DFT results

Pb2HfTiO6 (space group P4mm), +1.5% biaxial strain in the (001) plane by MACE-MPA-0 (machine-learned potential) → energy relative to the unstrained structure 3.934 meV/atom, ⟨σ_∥⟩ (tension positive) 3.065 GPa
ordered ZnSe0.5Te0.5 (space group R3m) by DFT-LDA → bulk modulus 61 GPa
MoSeTe (space group P-6m2), -2% biaxial strain in the (0001) plane by DFT-LDA (remark: without LO-TO splitting) → top zone-centre optical mode 343 cm-1
PbSi4C5 (space group I-4m2) by PET-MAD-S 1.6+D3(BJ) (machine-learned potential) → ΔE_f 0.13 eV per atom